When CH₃CH₂OH* → CH₃CHOH* + H* on Rh(111) precovered with 3.0 CH₂CHCH₂/nm² (slab area 1.01 × 10⁻¹⁴ cm² per cell) is calculated with harmonic transition-state theory on RPBE//rev-vdW-DF2, the log10(k_rev/s⁻¹) at 300 °C, per site at unit coverages is 8.7. When the reaction Ag* + Cl* + H(Me2amd)(g) → Ag(Me2amd)* + HCl(g) (Me2amd = N,N'-dimethylacetamidinate) at a top Ag atom (originally bonded to 4 Cl) on (100) surface of AgCl (periodic surface cell, 1.81 nm² in area) is calculated with r2SCAN+rVV10 (remark: not checked against measurements; the whole slab distorted, so it may not be the real surface), the reaction energy of ligand uptake is 0.50 eV.